DFT results

clean TiN(100) vs. a-SiO2 with 4.1 OH/nm², initial uptake of dicarbonyl(methylcyclopentadienyl)(nitrosyl)molybdenum with no inhibitor, precursor pressure of 10 Pa; transition-state theory on r²SCAN+rVV10 (no better than guessing on published processes) (remark: this method missed its lab check on sticking probabilities; first steps on ideal surfaces, not a film's selectivity; one patch of a glass that a learned potential made; the slab has a lower form; this approach missed its lab check on selectivity; uptake on TiN(100) may be too high); log10 of the uptake rate on TiN(100) over that on SiO2 (150 °C): 13.4; log10 of the uptake rate on TiN(100) over that on SiO2 (250 °C): 11.8; log10 of the uptake rate on TiN(100) over that on SiO2 (350 °C): 10.7